Calculated properties

Q: What does GGA-PBE give for Pb substituting for Ga in In2GaAlO6 (R3) (1 in 4)?
A: The theoretical widest gap near the Fermi level is 1.059 eV and the theoretical gap between filled and empty levels is 0.000 eV.

In experiments on Cu (Fm-3m), the mean surface energy is 1.65 J/m² (solid-vapour).
Task: estimate the PET-MAD-S 1.6 (machine-learned potential) result for the (311) face of cubic Cu (Fm-3m, #225) (4.3 Å film).
Answer: surface energy 1.87 J/m2

Task: estimate the GGA-PBE result for the (11-20) face of trigonal Ga2NP (P3m1, #156) (7.0 Å film).
Answer: ionization energy 5.32 eV

Q: What does rev-vdW-DF2 give for a neutral Mn-site vacancy (V_Mn) in monoclinic MnPS3 (C2/m, #12) (30-atom cell)?
A: The net spin moment of the cell is 3 μB and the largest spin moment on one atom is 4.157 μB.

Task: estimate the rev-vdW-DF2 result for a neutral In-site vacancy (V_In) (site 3 of 3) in monoclinic ordered In0.5Ga0.5Te (Pm, #6) (24-atom cell, from the pure elements) (remark: doubtful: it includes the strain energy of another functional's geometry).
Answer: formation energy 0.08 eV

Task: estimate the RPBE result for an In-for-Si substitution (In_Si) (site 2 of 2) in tetragonal ordered Ge0.5Si2.5N4 (I-4, #82) (1 in 10).
Answer: net spin moment of the cell 0.998 μB and largest spin moment on one atom 0.083 μB

Task: estimate the GGA-PBEsol result for Fe substituting for Pt in ThPt2Si2 (Immm) (under -1.2% of biaxial strain in the (100) plane, 10% Fe).
Answer: lattice constant a 4.165 Å, lattice constant b 4.223 Å, lattice constant c 9.787 Å, mean distance from the doped site to its 4 nearest neighbours 2.364 Å and change in volume per atom -1.001 %

Q: What does GGA-PBE give for the (001) face of rock-salt ScN (20.3 Å film)?
A: The density of states within about 0.2 eV of the Fermi level is 0.017 states/eV per atom.

Q: What does r²SCAN give for CuPt-type In0.5Ga0.5As?
A: The formation energy is -0.39 eV/atom.

Q: What does GGA-PBEsol give for orthorhombic Au2SiP2 (Cmcm, #63)?
A: The volume is 19.1 Å³/atom.

Task: estimate the PET-OMat-S (machine-learned potential) result for cubic ZnSb2 (Pa-3, #205).
Answer: volume 25.4 Å³/atom

Task: estimate the GGA-PBEsol result for the (110) face of tetragonal ordered Mg0.5Zn0.5O (P4/mmm, #123) (8.5 Å film).
Answer: ionization energy 4.56 eV